{"compound": "tetragonal Nb3MoMn2", "space_group": "P4/mmm, no. 123", "method": "DFT-r2SCAN", "lightness in the CIE L*a*b* color space": 81, "CIELAB a* (+ red, − green)": 0.00, "b* value": 2, "chroma (C*ab)": 2}
{"compound": "triclinic BaCo2SbF8", "space_group": "P-1, no. 2", "method": "r2SCAN+U", "number of 5p electrons per antimony atom in filled states": 1.0, "occupied Sb 5p band centre relative to EF [eV]": -8.74, "number of 2p electrons per fluorine atom in filled states": 5.6, "occupied F 2p band centre relative to EF [eV]": -7.15}
{"compound": "cubic V6MnFe", "space_group": "Pm-3, no. 200", "method": "DFT-r2SCAN", "lightness in the CIE L*a*b* color space": 85, "CIELAB a* (+ red, − green)": -2, "b* value": 8, "chroma (C*ab)": 8}
{"compound": "Zr4CuGe", "space_group": "I422", "method": "DFT-r2SCAN", "density of electronic states at εF [per eV per atom]": 1.22}
{"compound": "Mg2GaAl", "space_group": "P21/m", "method": "DFT-r2SCAN", "density of electronic states at εF [per eV per atom]": 0.28}
{"compound": "Ba3Fe10SnO20", "space_group": "C2/m", "method": "r2SCAN+U", "principal EFG component Vzz at the Sn site [×10²¹ V/m²]": -9.77, "EFG asymmetry (Sn)": 0.06}
{"compound": "monoclinic AgV2O6", "space_group": "C2/c, no. 15", "method": "DFT-r2SCAN", "remark": "elastically unstable", "density [g/cm3]": 3.79}
{"compound": "cubic Rb4Ag3NpBr12", "space_group": "Im-3m, no. 229", "method": "r2SCAN+U", "number of 4p electrons per rubidium atom in filled states": 6.0, "occupied Rb 4p band centre relative to EF [eV]": -10.72, "number of 4d electrons per silver atom in filled states": 9.8, "occupied Ag 4d band centre relative to EF [eV]": -3.03, "number of 6d electrons per neptunium atom in filled states": 2.3, "number of 5f electrons per neptunium atom in filled states": 3.9}